amorphous SiO2 film surface with an areal OH density of 4.1/nm², Mo(CO)6 adsorbed on a full inhibitor layer of CF3COOH (bound by CF3COOH + OH* → C2O2F3* + H2O; 3.4 per nm²), less one molecule per cell,, 1.45 nm² cell | r²SCAN+rVV10 (remark: one patch of a glass that a learned potential made; the slab has a lower form) | shortest O–O distance between the molecule and the surface 2.81 Å | z-position of the precursor Mo relative to the top heavy atom of the undisturbed layer -0.6 Å | net Bader charge of the adsorbed molecule 0.00 e
fluorinated β-Ga2O3(010), with 11.6 F per nm², ligand transfer F* + Si(CH3)4 → CH3* + SiF(CH3)3, which hands CH3 to a top Ga atom (originally bonded to 3 F and 2 O), 1.37 nm² cell | HSE06-D3(BJ)//r²SCAN+rVV10 (remark: r2SCAN+rVV10 missed its lab check on barriers; a lower path may exist; the surface is metastable, as it has a lower form) | activation barrier relative to the adsorbed state 0.68 eV | ETS relative to the separated reactants -0.16 eV | Ea,rev (from the adsorbed products) 1.39 eV
gaseous SiCl2I2⁻, doublet, anion of: dichlorodiiodosilane | ωB97X-D3(BJ) | stockholder (Hirshfeld) charge on Si 0.12 e | partial charge per Cl atom (Hirshfeld) -0.22 e | partial charge per I atom (Hirshfeld) -0.34 e | Hirshfeld spin population on the Si atom 0.37 | spin population (Hirshfeld) of each chlorine atom 0.04 | spin population (Hirshfeld) of each iodine atom 0.28
hafnon (hafnium silicate), complex formed by a H interstitial and O-site N (H_i–N_O), charge -1, spin 1/2, about C1 symmetry, nucleus: O with 1 Si at 1.60 Å and 2 Hf at 2.18 to 2.22 Å, 2.18 Å from the atom with the most spin | r²SCAN on HSE06 geometries (remark: this charge is never the stable one; the sign means little, as η is near 1) | e²qQ/h for ¹⁷O 2.67 MHz
Ru in place of one Co atom 0.1 Å below the Co/Si-terminated CoSi(100) surface | rev-vdW-DF2 | vertical offset of Ru above the highest atoms of the clean substrate 0.15 Å | off-site relaxation distance of ruthenium 0.21 Å | shortest Ru–Si distance 2.38 Å | shortest Ru–Co distance 2.76 Å | q_Bader(Ru) -0.84 e | largest host-lattice atomic displacement u_max 0.08 Å
amorphous InGaZnO4 of low density (5.53 g/cm³), O atom (bonded to 1 In, 1 Ga and 1 Zn; 1.69 Å from the defect) at interstitial H (charge +1; as a hydroxyl; nearest metals Zn at 2.4 Å, Ga at 2.5 Å, Ga at 2.5 Å, In at 2.6 Å and In at 3.0 Å) | HSE06 on r²SCAN geometries (remark: such values missed their lab check; a learned potential made the glass) | ¹⁷O NMR quadrupolar coupling parameter C_Q 6.02 MHz
C2H6 adsorbed on the clean Ru(0001) surface, coverage 0.99 per nm², intact | r²SCAN+rVV10 | shortest adsorbate–surface H–Ru distance 2.21 Å | largest change in C–H bond distance upon adsorption 0.022 Å | largest C-C bond length change, adsorbed minus free molecule -0.008 Å
gaseous GeH2(OMe), name: dihydrido(methoxo)germanium | binary-encounter-Bethe (BEB) theory on Hartree-Fock orbitals with an ωB97M-V threshold (remark: not checked against measurements) | total ionization cross section at an incident electron energy of 10 eV 0.238 Å² | total ionization cross section at an incident electron energy of 12 eV 0.499 Å² | total ionization cross section at an incident electron energy of 15 eV 1.33 Å² | total ionization cross section at an incident electron energy of 20 eV 3.06 Å² | total ionization cross section at an incident electron energy of 30 eV 5.75 Å² | total ionization cross section at an incident electron energy of 50 eV 7.89 Å²
am-Al2O3 with a surface OH concentration of 7.2 per nm², surface O atom (bonded to H and Al, and to Si of the adsorbate; donating an H bond to Cl; 0.4 Å below the adsorbate-free surface's top heavy atom) beside reacted Si(nPr)Cl3 (split into C3H7Cl2Si (on O) and Cl (with no bond to the surface)), coverage 0.90 per nm² | r²SCAN ΔSCF on r²SCAN+rVV10 geometries (remark: its lab check passed, but had no case like this; one small patch, and a learned potential made the glass; the surface is metastable, as it has a lower form; other products may be lower) | EB(O 1s) (adsorbate-free surface E_vac = 0, calibrated to one experimental line) 538.10 eV | binding energy offset of the oxygen 1s photoemission peak from the substrate's own peak 2.07 eV | initial-state term of ΔEB(O 1s) relative to the substrate line 1.84 eV | O 1s final-state shift vs. the substrate line 0.23 eV
silicon, complex formed by a H interstitial and a Sb substitutional (H_i–Sb_Si), net spin 0 μB at charge +2 and 1 μB at charge +1 | HISS (remark: one charge is never the lowest (negative U); the pair isn't bound at some charges; such barriers missed their lab check, and real ones can be far lower) | non-radiative electron-capture barrier by Marcus theory, starting from charge state +2 0.64 eV | Marcus hole-capture barrier, q = +1 2.02 eV
surface-bound AlCl on the (111) facet of molybdenum, 1.2 nm² cell | r²SCAN+rVV10//rev-vdW-DF2 (remark: not checked against measurements) | integral adsorption energy per adsorbate at 2.5 nm⁻² (negative if bound) -4.19 eV | integral adsorption energy per adsorbate at 3.3 nm⁻² (negative if bound) -4.20 eV | integral adsorption energy per adsorbate at 4.2 nm⁻² (negative if bound) -4.15 eV | integral adsorption energy per adsorbate at 5.0 nm⁻² (negative if bound) -4.07 eV | integral adsorption energy per adsorbate at 5.8 nm⁻² (negative if bound) -4.01 eV | integral adsorption energy per adsorbate at 7.5 nm⁻² (negative if bound) -3.82 eV
rearranged form of amorphous Si3N4 with F and NH, one impact of a neutral 25 eV Ar atom, incident along the normal, aimed at a point 0.1 Å from the highest Si atom, on a line that passes 0.69 Å from F 0.6 Å above the top and 0.10 Å from Si 0.8 Å below the top, slab at 0 K | r²SCAN molecular dynamics (remark: one trajectory, not a mean; a learned potential made the glass) | maximum E_recoil over all F atoms of the slab 12.33 eV | maximum E_recoil over all H atoms of the slab 0.36 eV
the gas-phase dissociative electron attachment e⁻ + InMe(NMe3) → In(NMe3)⁻ + CH3 | r²SCAN-D4//ωB97X-D3(BJ) (remark: not checked against measurements) | thermochemical reaction threshold ΔE(0 K) 1.87 eV
polar Pca2₁ phase of HfO2 with 12.5 cat.% Y and F on 6.25% of anion sites, stress-free, one quasi-random Hf28Y4O60F4 cell | r²SCAN+rVV10 | volume per cation site 33.96 Å³ | mean polar shift of the anions from ideal fluorite positions 0.280 Å
clean Cu(110) surface after uptake of 11.2 F atoms/nm², reaction F(g) → F(surface), 0.72 nm² cell | r²SCAN+rVV10 (remark: this method missed its lab check; a rebuilt layer, which a real surface needn't reach) | coverage-averaged reaction energy, 0 → this coverage -4.00 eV
Mg-substituted wurtzite ZnO (33.3% cation-site substitution), (0001) film at -1% biaxial strain, one quasi-random Zn32Mg16O48 cell, uniform polarization reversal through the layered hexagonal structure | r²SCAN | switched charge density along c divided by two (Ps) 86.6 μC/cm²
hydroxyl-covered monoclinic HfO2(001) with 7.6 bridged OH groups per nm², band of the bend of OH bonded to two Hf (the 2nd highest in wavenumber of 3 such; one mode per cell) at the reacting site after the step O-H* + SiMe3(NMe2) → O-SiMe3* + HNMe2, 1.1 nm² cell | GGA-PBEsol (remark: not checked against measurements; the product may have lower forms) | infrared intensity per cell for polarization perpendicular to the surface 0.0 km/mol
Ga-Zn-O in the amorphous phase (Ga:Zn at. ratio 1:5), O atom (bonded to 1 Ga and 3 Zn at 1.88 to 2.28 Å), defect-free, quenched sample 1 | LAK on r²SCAN geometries (remark: such values missed their lab check; a learned potential made the glass) | ¹⁷O NMR quadrupolar coupling parameter C_Q 3.21 MHz
the product complex of the gas-phase reaction WF6 + Si(NH2)4 → W(NH2)F5 + SiF(NH2)3, singlet; second reactant: a molecular model of an amino group; surface modeled: silicon nitride | ωB97X-D3(BJ) | separation of the silicon and fluorine atoms between which the reaction forms a bond 1.61 Å | Si-F MBO (bond formed on reaction) 1.09
gas-phase dissociative ionization e⁻ + Zn(NHtBu) → Zn + NHtBu⁺ (rearranged) + 2 e⁻ | ωB97M-V//ωB97X-D3(BJ) (remark: not checked against measurements) | thermochemical reaction threshold ΔE(0 K) 5.64 eV
ZrO2 in the polar orthorhombic Pca2_1 phase, (001) film at +1% biaxial strain, uniform polarization reversal through the tetragonal structure | r²SCAN (remark: not checked against measurements) | polarization reversal barrier 40.5 meV per formula unit | switched charge density along c divided by two (Ps) 47.6 μC/cm²
gaseous NiCp2, 10 Pa in 100 Pa of N2 | unimolecular rate theory on PBE0-D3(BJ) (remark: the same calculation in ωB97M-V missed its lab check on main-group rates) | log₁₀ k_uni,tot (s⁻¹), upper bound for one-step decomposition at T = 100 °C -27.4 | log₁₀ k_uni,tot (s⁻¹), upper bound for one-step decomposition at T = 200 °C -17.3 | log₁₀ k_uni,tot (s⁻¹), upper bound for one-step decomposition at T = 300 °C -10.8 | log₁₀ k_uni,tot (s⁻¹), upper bound for one-step decomposition at T = 400 °C -6.2 | T at which k_uni,max = 0.01 s⁻¹ (upper bound, all one-step unimolecular decomposition channels) 530 °C
H-covered GaN(0001)-2×2 with N adatoms, reaction CH3(g) + H* → CH4(g) (abstraction by a radical) at a surface N adatom, 1.05 nm² cell | ωB97M-V//r²SCAN+rVV10 (remark: r2SCAN+rVV10 missed its lab check on barriers; a higher saddle may lie on the way; the barrier may be largely the molecule's release from another site) | TS energy vs. separated reactants 0.60 eV | activation energy of the reverse reaction starting from the adsorbed products 0.42 eV
niobium (space group Im-3m), H interstitial (H_i) | GGA-PBEsol (remark: not checked against measurements) | ΔEf relative to the most stable H site 0.00 eV
W(CH3)_ads → W_ads + CH3_ads step on Si-terminated WSi2(112) with the tetragonal structure | harmonic transition-state theory on optB88-vdW//rev-vdW-DF2 (remark: the same calculation in rev-vdW-DF2 missed its lab check on barriers; the saddle has no imaginary mode on a rigid slab; an earlier saddle may be higher) | log10(kf/s⁻¹) at 200 °C 7.6 | log10(kf/s⁻¹) at 300 °C 8.3 | log10(kf/s⁻¹) at 400 °C 8.8 | log10 kb (s⁻¹ per site, unit coverages) at 300 °C 9.6
bare Cu(111) versus methylated amorphous SiO2 (a model of SiOCH), with 2.8 Si-CH3 and 1.4 OH per nm², initial uptake of bis(ethylcyclopentadienyl)ruthenium after the inhibitor pivalic acid (100 Pa; a layer with a one-molecule gap in each cell wherever it stays), precursor at 10 Pa | transition-state theory on optB88-vdW//r²SCAN+rVV10 (no better than guessing on published processes) (remark: r2SCAN+rVV10 missed its lab check on sticking probabilities; first steps on ideal surfaces, not a film's selectivity; one patch of a glass that a learned potential made; the slab may have a lower form; this approach missed its lab check on selectivity; uptake on Cu(111) is rough; uptake on SiOCH may be too high) | log10 of the relative uptake rate on Cu(111) versus SiOCH at 250 °C 6.8 | log10 of the relative uptake rate on Cu(111) versus SiOCH at 350 °C 5.0
amorphous In-Zn oxide (In:Zn = 1:3), Zn atom (bonded to 4 O at 1.94 to 2.03 Å) (the higher in coupling of 2 such), defect-free, quenched sample 1 | LAK on r²SCAN geometries (remark: such values missed their lab check; a learned potential made the glass) | ⁶⁷Zn C_Q 20.6 MHz
trimolybdenum silicide (space group Pm-3n), disorder due to antisite defects, long-range order parameter 0.50, where 1 is ordered and 0 random | GGA-PBEsol | volumetric mass density 8.99 g cm⁻³ | relative volume difference from the pristine crystal with the same number of sites (uncertain by 0.5 percentage points or more) 2.4 %
zinc-blende boron nitride, B vacancy defect (VB), charge -2, spin 1/2, about C3v symmetry, nucleus: B with 4 N at 1.48 to 1.61 Å, 4.02 Å from the atom with the most spin, mean of 3 alike | r²SCAN on HSE06 geometries | CQ(¹¹B) -1.29 MHz | atomic spin population (Voronoi partitioning) 0.003 electrons
CH adsorbed on the Rh(111) surface precovered with 23.8 × 10^14 B atoms/cm², 1.01 nm² cell | r²SCAN+rVV10//rev-vdW-DF2 (remark: the same calculation in rev-vdW-DF2 missed its lab check on clean surfaces; the surface itself rearranges; the layer rearranges into a lower form than its reference; the slab's lower magnetic state isn't used) | E_f (vs. CH4(g), H2(g)) 0.41 eV | adsorption energy relative to that on the clean surface (positive = destabilized) -0.19 eV